{"compound": "polar orthorhombic (Pca21) ZrO2 with Y on 12.5% of the cation sites and compensating vacancies on 3.12% of the O sites", "system": "(001) film at +2% biaxial strain, one quasi-random Zr28Y4O62 cell", "method": "HSE06 on r²SCAN+rVV10 geometries", "remark": "not checked against measurements; a more distorted form of the stress-free polar phase is lower", "calculated VBM–CBM gap (counting any defect levels) [eV]": 4.9}
{"compound": "gas-phase dissociative electron attachment e⁻ + AlCl2(NEtMe) → AlCl(NEtMe) + Cl⁻", "method": "B2GP-PLYP-D3(BJ)//ωB97X-D3(BJ)", "remark": "not checked against measurements", "reaction threshold energy from thermochemistry at 0 K [eV]": 1.55}
{"compound": "gas-phase dissociative ionization e⁻ + SiMe2(OiPr) → SiMe2⁺ + OiPr + 2 e⁻", "method": "CCSD(T)//ωB97X-D3(BJ)", "remark": "not checked against measurements", "reaction threshold energy from thermochemistry at 0 K [eV]": 11.71}
{"compound": "SiH₃ on Si(100)-(2×1) with each dimer atom capped by a single Cl", "system": "adsorbed without dissociation, 0.85/nm²", "method": "r²SCAN+rVV10", "remark": "a self-trapped state could be lower; the gap nearly closes, so it's sensitive to the cell and method; at best metastable, as a reacted form is lower in r2SCAN+rVV10", "shortest Si-Cl bond length between adsorbate and surface [angstrom]": 2.36, "largest-magnitude change in Si-H bond length on adsorption (signed) [angstrom]": -0.014}
{"compound": "the CsCl-type NiAl(110) / 12.1 C atoms per nm² / CsCl-type NiAl(110) junction", "system": "listed from the bottom up, close-packed rows parallel", "method": "PBEsol + Landauer transport", "remark": "the same calculation in r2SCAN missed its lab check on sharp joins of pure metals; an idealized interface", "AR [fΩ m²]": 1.33, "average electron reflection coefficient [%]": 57.8, "Landauer–Büttiker conductance per unit area [×10¹⁵ S/m²]": 0.4354}
{"compound": "rutile SnO₂", "space_group": "P4₂/mnm", "system": "lithium incorporated on the tin sublattice (Li_Sn), Δμi = 0 for all elements, relative to the elemental phases", "method": "rev-vdW-DF2 with HSE06 band edges", "remark": "not checked against measurements", "formation energy ΔEf with the Fermi level at the center of the bandgap [eV]": 5.97, "most stable charge state with the Fermi level at midgap [e]": -1}
{"compound": "hcp Ti", "system": "interstitial hydrogen (Hᵢ), at the energy minimum of the migration path", "method": "RPBE", "remark": "a rival form or path lies close; the same calculation in PBEsol missed its lab check", "minimum principal component of the elastic dipole tensor (positive = expansive) [eV]": 1.0, "intermediate principal elastic dipole component (sign convention: positive = expansive) [eV]": 1.0, "largest eigenvalue of the defect force-dipole tensor (positive when the defect expands the lattice) [eV]": 1.3}
{"compound": "Rh(EtCp)(chd) adsorbed on Rh(211)", "system": "chd: 1,3-cyclohexadiene", "method": "detailed balance with unit sticking on rev-vdW-DF2", "remark": "this method missed its lab check on binding energies", "desorption rate constant at 200 °C, log10(k/s⁻¹)": -20.8, "desorption rate constant at 300 °C, log10(k/s⁻¹)": -13.9, "desorption rate constant at 400 °C, log10(k/s⁻¹)": -9.1}
{"compound": "O-deficient, Fe-doped monoclinic ZrO₂ (P21/c), 12.5% of cation sites holding Fe and 3.12% of O sites empty for charge neutrality", "system": "zero stress, one Zr₂₈Fe₄O₆₂ special quasirandom structure (SQS)", "method": "PBEsol", "one third of the trace of the static dielectric tensor at fixed strain": 22.5, "minimum principal value of the static relative permittivity tensor at fixed strain": 18.7, "middle principal static relative permittivity at fixed strain": 23.5, "largest principal static relative permittivity ε^S": 25.2}
{"compound": "MoSi₂", "space_group": "I4/mmm", "system": "suspended (001)-oriented film, 0.78 nm in thickness,, 6 atomic layers, Si termination top and bottom, bulk-truncated d12(Si–Mo) = 1.29 Å, ordered N adatoms (9.7 nm⁻²) on the top face only", "method": "r2SCAN", "perpendicular offset Δz of N above the highest-lying atom of the film [angstrom]": 0.57, "minimum distance between adsorbed N and its nearest Si neighbor [angstrom]": 1.70}
{"compound": "a shorted capacitor of wurtzite AlN (0001) between B-ended ZrB2(0001) electrodes", "system": "8 cation planes thick, AlB2-type ZrB2 strained to fit the film, abrupt single-domain model, planes counted from the interface that the polarization points away from", "method": "r²SCAN+rVV10", "remark": "not checked against measurements", "average cation Bader charge in cation layer 7 [e]": 2.40, "average cation Bader charge in cation layer 8 [e]": 2.36}
{"compound": "sublimation 1/2 In2(dmae)2(Me)4(s) → InC6H16NO(g)", "system": "molecular crystal, space group Pccn, 4 formula units per primitive cell", "method": "r²SCAN+rVV10//rev-vdW-DF2", "remark": "the same calculation in rev-vdW-DF2 missed its lab check on differences between like compounds", "E_sub (no ZPE or thermal corrections) [kJ mol⁻¹]": 142.5, "latent heat of sublimation at 298 K, estimated by subtracting 2RT from the static energy [kJ mol⁻¹]": 137.6}
{"compound": "the reaction Ti(N(CH3)2)CpN* → TiCpN* + N(CH3)2* on N/Ti-terminated TiN(100)", "method": "optB88-vdW//rev-vdW-DF2", "remark": "the same calculation in rev-vdW-DF2 missed its lab check", "activation energy from the adsorbed reactant [eV]": 1.72}
{"compound": "monoclinic ZrO₂", "system": "fluorine-hydrogen pair (Fᵢ–Hᵢ), ground-state configuration in each charge state", "method": "HSE06", "remark": "not checked against measurements", "charge-state transition level (0/+1) referenced to the VBM [eV]": 0.97, "linear pressure coefficient of ε(+1/0) − E_VBM [meV/GPa]": 13, "linear pressure coefficient of E_CBM − ε(+1/0) [meV/GPa]": -17}
{"compound": "surface decomposition of Al(C₂H₅)₃Cl* to Al(C₂H₅)₃* + Cl* on the Al termination of Al₃Ti(110)", "method": "harmonic transition-state theory on optB88-vdW//rev-vdW-DF2", "remark": "the same calculation in rev-vdW-DF2 missed its lab check on barriers; only an estimate, as no saddle converged; a reactant or product has no intact minimum; further bonds break past the saddle", "base-10 logarithm of the forward reaction rate constant in s⁻¹ at 200 °C": 8.9, "base-10 logarithm of the forward reaction rate constant in s⁻¹ at 300 °C": 9.7, "base-10 logarithm of the forward reaction rate constant in s⁻¹ at 400 °C": 10.2}
{"compound": "Hf", "space_group": "P6₃/mmc", "system": "vacancy-trapped oxygen, equilibrated vacancies, P_H₂O = P_H₂ = 1 bar, provided no compound phase forms", "method": "RPBE on rescaled r²SCAN geometries", "remark": "not checked against measurements; a site further from the vacancy may bind it more; beyond the dilute limit, so only a formal value", "base-10 logarithm of the solid solubility of oxygen at 100 °C in atoms per matrix atom": 7.9, "base-10 logarithm of the solid solubility of oxygen at 400 °C in atoms per matrix atom": 3.9, "base-10 logarithm of the solid solubility of oxygen at 800 °C in atoms per matrix atom": 2.1}
{"compound": "gaseous LaF3", "system": "name: lanthanum trifluoride", "method": "ωB97M-V//ωB97X-D3(BJ)", "ionization energy without geometry relaxation [eV]": 12.73, "adiabatic ionization energy [eV]": 11.67}
{"compound": "gaseous InI3", "system": "name: indium triiodide", "method": "ωB97M-V//ωB97X-D3(BJ)", "remark": "not checked against measurements; probably a little low, as the bonds to iodine come out too short", "electron affinity (vertical) [eV]": 1.19, "VDE (anion) [eV]": 3.15}
{"compound": "product complex of the gas-phase reaction Si(CH3)2(N(CH3)2)2 + cyclo[NHSiH2NHSiH2] → Si(CH3)2(N(CH3)2)(cyclo[NSiH2NHSiH2]) + HN(CH3)2", "system": "singlet; second reactant: a molecular model of a silazane ring of two Si; surface modeled: silicon nitride", "method": "ωB97X-D3(BJ)", "d(H–N) for the bond formed by the reaction [angstrom]": 1.03, "H-N Mayer bond order (bond formed by the reaction)": 0.91}
{"compound": "β-Si₃N₄(0001) (6.0 NH₂/nm², 6.0 NH/nm²)", "system": "N atom (in C9H17HfN2; bonded to 2 C and Hf; accepting an H bond from N; one of 2 alike) of the adsorbed product of the step N-H* + HfCp(NMe2)3 → N-Hf(C5H5)(NMe2)2* + HNMe2, θ = 0.67 nm⁻²", "method": "HSE06 ΔSCF on r²SCAN+rVV10 geometries", "remark": "its lab check passed, but had no case like this; the product may have lower forms", "BE(N 1s) relative to E_vac of the surface prior to adsorption (single-line experimental calibration) [eV]": 402.01, "ΔBE(N 1s) vs. the substrate peak [eV]": 1.58}
{"compound": "one C atom filling a single Si vacancy in the top atomic layer of the Si-terminated (111) facet of CoSi₂", "method": "rev-vdW-DF2", "remark": "this method missed its lab check on pure metals; the thin clean slab is slightly more stable with its upper planes slid", "substitution energy of C for Si (C referenced to gas-phase CH₄ minus 2 H₂, Si to solid Si) [eV]": 3.66}
{"compound": "electron-impact ion-pair formation of Se⁺ and F⁻ from gas-phase SeF", "method": "B2GP-PLYP-D3(BJ)//ωB97X-D3(BJ)", "remark": "not checked against measurements", "reaction threshold energy from thermochemistry at 0 K [eV]": 9.62}
{"compound": "CH₃C(O)₂CHC(CH₃)O/Ir(111) adsorption system", "method": "rev-vdW-DF2", "remark": "this method missed its lab check", "energy of formation from CH₄(g), H₂O(g) and H₂(g) [eV]": 4.80}
{"compound": "isolated slab with 5 metal-atom layers built from bulk P21/c HfO₂ in the (1̄11) orientation", "system": "each surface carrying 4 added HF per 44 Å²", "method": "r²SCAN+rVV10", "remark": "not checked against measurements; sensitive to the arrangement of H; the k-mesh can miss a band edge", "electron affinity from the bulk CBM, averaged over both surfaces [eV]": 2.10}
{"compound": "clean GaP(110) surface", "system": "reaction SiH4(g) → SiH3* + H* (dissociative adsorption; SiH3 goes to the P atom and H to the Ga atom) at two bonded surface atoms (bare Ga and bare P), lateral cell size 1.25 nm²", "method": "rev-vdW-DF2//r²SCAN+rVV10", "remark": "r2SCAN+rVV10 missed its lab check on barriers", "energy barrier relative to the adsorbed reactants [eV]": 1.13, "TS energy relative to isolated reactants [eV]": 0.78, "activation barrier for the reverse reaction [eV]": 1.60, "overall ΔE‡ (greatest rise from any state to any that follows it) [eV]": 1.13}
{"compound": "HBr adsorbed on Ge(100)-(2×1), with one Cl on each dimer atom", "system": "coverage 0.78 per nm², intact", "method": "r²SCAN+rVV10", "surface deformation energy [eV]": 0.00, "adsorbate preparation energy [eV]": 0.00, "interaction term of the adsorption energy, with adsorbate and surface in their deformed geometries [eV]": -0.17, "non-local dispersion part of the adsorption energy [eV]": -0.09, "adsorption-induced change in zero-point energy [eV]": 0.02, "highest adsorbate harmonic frequency [cm⁻¹]": 2603}
{"compound": "gaseous Ru(C2H4)(CO)2⁺", "system": "cation of: dicarbonyl(ethylene)ruthenium", "method": "ωB97M-V//ωB97X-D3(BJ)", "multiplicity of the most stable spin state": 2}
{"compound": "the gas-phase dissociative electron attachment e⁻ + SrCp2 → SrCp⁻ + Cp", "method": "r²SCAN-D4//ωB97X-D3(BJ)", "remark": "not checked against measurements", "reaction threshold energy from thermochemistry at 0 K [eV]": 3.03}
{"compound": "tetragonal (P42/nmc) ZrO2 with Gd on 3.12% of the cation sites, Ga on 3.12% of the cation sites and compensating vacancies on 1.56% of the O sites", "system": "stress-free, one quasi-random Zr30GdGaO63 cell", "method": "HSE06 on r²SCAN+rVV10 geometries", "remark": "not checked against measurements; 4f levels left out", "energy of the highest filled state with respect to the polar Pca2_1 phase's, with the anions as the alignment reference [eV]": -0.17, "conduction band minimum relative to that of the polar Pca21 phase (aligned at the anions) [eV]": 0.37}
{"compound": "bare W(110)", "system": "ordered monolayer of the carboxylic acid C12H24O2 (R-COOH → RCOO* + ½ H2, R = undecyl), 4.72 molecules per nm², 1 per cell", "method": "r²SCAN+rVV10 on rev-vdW-DF2 geometries", "remark": "this kind of calculation missed its lab check; such changes were mostly too negative", "Φ_coated − Φ_uncoated [eV]": -2.32}
{"compound": "reaction SiHCH3* → SiCH3* + H* on Si-terminated ZrSi2(021) (axes c < a < b)", "method": "optB88-vdW//rev-vdW-DF2", "remark": "not checked against measurements", "ΔEr (each adsorbed species calculated separately) [eV]": -0.36}
{"compound": "gas-phase reaction Fe(dmp)3 → Fe(dmp)2 + dmp", "system": "dmp: 3-dimethylaminopropyl", "method": "PBE0-D3(BJ)", "remark": "a ground state's spin is unsure", "d_reactant(Fe-C), leaving ligand [angstrom]": 2.012, "d_reactant(Fe-N), leaving ligand [angstrom]": 2.934, "summed Wiberg-Mayer bond order to the departing ligand": 0.68, "relaxed force constant (1/compliance constant) of the scissile bond [N/m]": 163, "Bader fragment charge of the leaving ligand before dissociation [e]": -0.32, "electronic bond dissociation energy without fragment relaxation [kJ mol⁻¹]": 220}